First-principles data

| Compound | Space group | Functional | Remark | DD-r²SCANH Eg(min. direct) − Eg(fundamental) [eV] |
|---|---|---|---|---|
| Na2 S3 Zr1 | C2/m | DD-r2SCANH with spin-orbit coupling | - | 0.18 |
| MgHfO3 | R3c | DD-r2SCANH with spin-orbit coupling | - | 0.00 |
| Ba2YInTe5 | Cmc21 | DD-r2SCANH with spin-orbit coupling | - | 0.00 |
| chalcopyrite AgInSe2 | - | DD-r2SCANH with spin-orbit coupling | - | 0.00 |
| C1 O2 | P4_2/mnm | DD-r2SCANH | - | 0.57 |
| Mo1 O4 Zn1 | P2/c | DD-r2SCANH with spin-orbit coupling | - | 0.02 |
| weberite-type Sm3TaO7 | C222_1 | DD-r2SCANH | 4f levels left out | 0.25 |
| F6 Si1 Zn1 | R-3 | DD-r2SCANH with spin-orbit coupling | - | 0.22 |
| Ag2 B1 Ga1 S4 | I-4 | DD-r2SCANH with spin-orbit coupling | - | 0.14 |
| RbNa3Li12Ge4O16 | I4/m | DD-r2SCANH with spin-orbit coupling | - | 0.07 |
| ordered Cs0.5Li0.5Cl | P4/nmm | DD-r2SCANH with spin-orbit coupling | - | 0.19 |
| orthorhombic perovskite HoGaO3 | - | DD-r2SCANH | 4f levels left out | 0.00 |
| H2 I3 O9 Rb1 | P1 | DD-r2SCANH with spin-orbit coupling | - | 0.00 |
| MgCdO2 | I-42d | DD-r2SCANH with spin-orbit coupling | - | 0.00 |
| AgCdInS3 | Cm | DD-r2SCANH with spin-orbit coupling | - | 0.00 |
| Lu2 O5 Ti1 | Cmcm | DD-r2SCANH with spin-orbit coupling | - | 0.08 |
| C1 Ca1 N2 | R-3m | DD-r2SCANH | - | 0.79 |
| Mg1 O8 Sb4 | P-1 | DD-r2SCANH with spin-orbit coupling | - | 0.30 |
| O2 Rb1 Y1 | R-3m | DD-r2SCANH with spin-orbit coupling | - | 0.19 |
| Ba1 Ga2 O3 S1 | Imm2 | DD-r2SCANH with spin-orbit coupling | - | 0.00 |
| AgIn5Te8 | P-42m | DD-r2SCANH with spin-orbit coupling | - | 0.00 |
| ordered Hf0.5Zr0.5O2 | P2_1/c | DD-r2SCANH with spin-orbit coupling | - | 0.00 |
| TlP5 | Pmc21 | DD-r2SCANH with spin-orbit coupling | - | 0.10 |
| Mg2 O7 V2 | C2/c | DD-r2SCANH | - | 0.12 |